Computed values

BaHfN₂(001) deposited on CuPN₂(101) by r2SCAN+rVV10 with HSE06 band edges → Ev(BaHfN₂) - Ev(CuPN₂) 0.78 eV, Ec(BaHfN₂) - Ec(CuPN₂) -0.37 eV
ZnSe(100) deposited on SrBi₂Ta₂O₉(100) by r2SCAN+rVV10 with HSE06 band edges → Ev(ZnSe) - Ev(SrBi₂Ta₂O₉) 2.35 eV, Ec(ZnSe) - Ec(SrBi₂Ta₂O₉) 0.95 eV
I4mm Pb2ZrTiO6(110) [perovskite (100)] on P63/mmc Na3P(0001) by r2SCAN+rVV10 with HSE06 band edges → Ev(Pb₂ZrTiO₆) - Ev(Na₃P) -2.09 eV
Pb₂ZrTiO₆(100) [perovskite (110)] deposited on CuGaSe₂(110) by r2SCAN+rVV10 with HSE06 band edges → Ev(Pb₂ZrTiO₆) - Ev(CuGaSe₂) -2.06 eV
hexagonal Si₃N₄(101̄0) deposited on MgSe(100) by r2SCAN+rVV10 with HSE06 band edges → Ev(Si₃N₄) - Ev(MgSe) -0.80 eV, Ec(Si₃N₄) - Ec(MgSe) 2.45 eV
Si(110) deposited on GaAs(110) by r2SCAN+rVV10 with dielectric-dependent hybrid r2SCAN band edges → Ev(Si) - Ev(GaAs) -0.21 eV [experiment: the interface of Si with GaAs: valence band offset 0.05 eV (in size, photoemission)]
CdGeAs₂(110) deposited on tetragonal BaTiO₃(110) by r2SCAN+rVV10 with HSE06 band edges → Ev(CdGeAs₂) - Ev(BaTiO₃) 3.31 eV, Ec(CdGeAs₂) - Ec(BaTiO₃) 0.47 eV
AgGaSe₂(101) deposited on KBr(110) by r2SCAN+rVV10 with HSE06 band edges → Ev(AgGaSe₂) - Ev(KBr) 1.87 eV, Ec(AgGaSe₂) - Ec(KBr) -2.26 eV
hexagonal MoS₂(0001) deposited on GaSb(111)A by r2SCAN+rVV10 with HSE06 band edges → Ev(MoS₂) - Ev(GaSb) -1.00 eV, Ec(MoS₂) - Ec(GaSb) -0.17 eV
C2/m Gd3BiO3(100) on F-43m GaAs(110) by r2SCAN+rVV10 with HSE06 band edges (remark: 4f levels left out) → Ev(Gd₃BiO₃) - Ev(GaAs) 1.37 eV, Ec(Gd₃BiO₃) - Ec(GaAs) 0.68 eV
CuAlS₂(103) deposited on CuGaS₂(103), fit 4 by r2SCAN+rVV10 (remark: not checked against measurements) → Ev(CuAlS₂) - Ev(CuGaS₂) -0.19 eV, Ec(CuAlS₂) - Ec(CuGaS₂) 0.77 eV
InGaP₂(100) [zincblende (110)] deposited on ferroelectric orthorhombic HfO₂(110) by r2SCAN+rVV10 with HSE06 band edges → Ev(InGaP₂) - Ev(HfO₂) 3.25 eV, Ec(InGaP₂) - Ec(HfO₂) -1.01 eV